Simulation summary

| crystal | symmetry | system | theory | remark | result |
|---|---|---|---|---|---|
| Zr2FePdBi2 | I-42d | at 300 K | r²SCAN | - | lattice thermal conductivity 6.5 W/(m K); isotopically pure lattice thermal conductivity 6.5 W/(m K); lattice thermal conductivity in 100 nm grains 3.8 W/(m K); lattice thermal diffusivity 3.5 mm²/s; isochoric heat capacity 1.86 MJ/(m³ K); heat capacity weighted anharmonic linewidth percent of frequency 0.71 |
| CaMg4S5 | #12 | - | r²SCAN | - | rms displacement along one axis at 298 K (Ca) 0.084 Å; rms displacement along one axis at 298 K (Mg) 0.098 Å; rms displacement along one axis at 298 K (S) 0.083 Å |
| MgBe2Se3 | #9 | p-type carriers | HSE06+SOC | - | Seebeck coefficient at 900 K (doping 1e+18 per cm³) 687 μV/K; Seebeck coefficient at 900 K (doping 1e+19 per cm³) 489 μV/K; Seebeck coefficient at 900 K (doping 1e+20 per cm³) 296 μV/K; Seebeck coefficient at 900 K (doping 1e+21 per cm³) 129 μV/K |
| La3WO6(BO3) | #173 | at a temperature of 600 K | r²SCAN | - | frequency below which heat is carried in 100 nm grains (50%) 60 cm-1; frequency below which heat is carried in 100 nm grains (90%) 451 cm-1 |
| Ag3AuS2 | #214 | - | r²SCAN | - | isochoric specific heat at 298 K 0.245 J/(g K) |
| BiPdSbO6 | #149 | at a temperature of 600 K | r²SCAN | - | frequency below which heat is carried (50%) 67 cm-1; frequency below which heat is carried (90%) 258 cm-1 |
| LaBiO2S | #156 | - | r²SCAN | signs depend on the cell's orientation | ions' part of the Pockels coefficient (r51) -7.28 pm/V; ions' part of the Pockels coefficient (r13) -5.70 pm/V; ions' part of the Pockels coefficient (r33) -1.20 pm/V; ions' part of the Pockels coefficient (r22) 1.45 pm/V |
| CsUCl4 | #15 | - | r²SCAN+U | - | mean on site force constant (Cs) 22 N/m; mean on site force constant (U) 154 N/m; mean on site force constant (Cl) 55 N/m |
| In3AsS3 | #8 | - | r²SCAN+rVV10 | - | isochoric specific heat at 298 K 0.313 J/(g K) |
| Cd4SeS3 | R3m | electrons | r²SCAN+SOC | - | Seebeck coefficient at 600 K (doping 1e+18 per cm³) -338 μV/K; Seebeck coefficient at 600 K (doping 1e+19 per cm³) -158 μV/K; Seebeck coefficient at 600 K (doping 1e+20 per cm³) -50 μV/K |
| Ag3VTe4 | #215 | - | r²SCAN+rVV10 | - | energy above hull 105 meV/atom; cohesive energy 3.20 eV/atom; density 5.83 g/cm³; formation energy with spin-orbit coupling -0.140 eV/atom |
| Ag2Cu2TeO6 | #12 | at a temperature of 600 K | r²SCAN | - | frequency below which heat is carried in 100 nm grains (50%) 96 cm-1; frequency below which heat is carried in 100 nm grains (90%) 237 cm-1 |
| Zr9O2N4 | P-3c1 | - | r²SCAN | - | plasma energy 2.7 eV; root mean square Fermi speed 0.34 ×10⁶ m/s; states of both spins at Fermi level 0.35 per eV per atom; electron phonon coupling lambda 0.42; transport electron phonon coupling 0.44; phonon energy below which half of the transport coupling lies 23 meV |
| AgZn2AlO4 | #121 | - | r²SCAN | - | highest phonon frequency 795 cm-1; highest longitudinal phonon frequency at gamma 795 cm-1; mean phonon frequency 341 cm-1; Debye temperature of the mean phonon frequency 654 K; widest phonon gap 151 cm-1; zero point energy 63.4 meV/atom |
| MgTe6O13 | R-3 | at 600 K | r²SCAN | - | median free path (heat carriers) 17 nm; median speed (heat carriers) 2.3 km/s; median lifetime (heat carriers) 6.2 ps |
| CaLa2PtO6 | P21/c | electrons | HSE06+SOC | - | Seebeck coefficient at 300 K (doping 1e+18 per cm³) -690 μV/K; Seebeck coefficient at 300 K (doping 1e+19 per cm³) -492 μV/K; Seebeck coefficient at 300 K (doping 1e+20 per cm³) -298 μV/K; Seebeck coefficient at 300 K (doping 1e+21 per cm³) -128 μV/K |